DFT results

amorphous gallium zinc oxide with an atomic Ga:Zn ratio of 1:5, Zn atom (bonded to 4 O at 1.95 to 2.00 Å), defect-free, melt-quenched sample 7 by DFT-r2SCAN (remark: such values missed their lab check; a learned potential made the glass) -> ⁶⁷Zn quadrupole coupling constant (C_Q) -15.9 MHz, η (EFG) 0.65
amorphous indium zinc oxide with an atomic In:Zn ratio of 1:2, Zn atom (neighbours O at 1.95, 1.95 and 2.01 Å; H at 1.60 Å; nearest metal Zn at 2.67 Å; 1.6 Å from the defect) at an O vacancy holding one H (charge -1; as H on metal; the missing O was bonded to 4 Zn; nearest metals Zn at 1.7 Å, Zn at 1.7 Å, Zn at 1.9 Å, Zn at 2.3 Å and Zn at 3.2 Å) by HSE06 on r2SCAN geometries (remark: such values missed their lab check; a learned potential made the glass; it may ionize in a larger cell; metals trap two of the electrons, and in HSE06 such forms are almost never as stable as charge +1; the sign means little, as η is near 1) -> ⁶⁷Zn quadrupole coupling constant (C_Q) 18.7 MHz, η (EFG) 0.94
amorphous gallium zinc oxide with an atomic Ga:Zn ratio of 2:1, Zn atom (bonded to 4 O; 3.30 Å from the defect) at interstitial H (charge +1; as a hydroxyl; nearest metals Ga at 2.3 Å, Ga at 2.6 Å, Ga at 2.7 Å, Ga at 3.1 Å and Ga at 3.3 Å) by DFT-r2SCAN (remark: such values missed their lab check; a learned potential made the glass; includes a lasting rearrangement of the glass) -> ⁶⁷Zn quadrupole coupling constant (C_Q) -19.7 MHz, η (EFG) 0.53
amorphous multicomponent oxide with In, Ga and Zn cations in a mole ratio of 1:3:6, Zn atom (bonded to 4 O at 1.94 to 2.09 Å), defect-free, melt-quenched sample 5 by HSE06 on r2SCAN geometries (remark: such values missed their lab check; a learned potential made the glass) -> ⁶⁷Zn quadrupole coupling constant (C_Q) 17.0 MHz